{"compound": "amorphous InGaZnO₄ with a low mass density of 5.24 g cm⁻³", "system": "Zn atom (bonded to 4 O; 2.54 Å from the defect) at interstitial H (charge -1; as a hydroxyl; nearest metals Zn at 2.4 Å, Zn at 2.5 Å, Zn at 2.6 Å, In at 3.1 Å and Ga at 3.3 Å)", "method": "HSE06 on r2SCAN geometries", "remark": "such values missed their lab check; a learned potential made the glass; metals trap two of the electrons, and in HSE06 such forms are almost never as stable as charge +1; includes a lasting rearrangement of the glass", "⁶⁷Zn quadrupolar coupling constant C_Q [MHz]": 31.0}